Calculated properties

hexagonal Mg<sub>3</sub>Pd<sub>2</sub>RuSn<sub>3</sub> in P-62m, Sn-site Ga, 1 out of 9; r²SCAN+rVV10 (remark: doubtful: it includes the strain energy of another functional's geometry); substitutional energy: -0.04 eV
tetragonal FeMnSi<sub>4</sub> in P4/mmm, Si-site Ga (next to 4 Mn and 1 Si), 1 out of 36; r²SCAN+rVV10 (remark: doubtful: it includes the strain energy of another functional's geometry); substitutional energy: 0.16 eV
TiAl3-type InPd<sub>3</sub> in I4/mmm, In-site Ge, 1 out of 8; DFT-PBEsol; substitutional energy: 0.30 eV
monoclinic Pb<sub>3</sub>S<sub>2</sub>Se in C2/c, Se-site I, 1 out of 6; DFT-r2SCAN (remark: doubtful); substitutional energy: 0.51 eV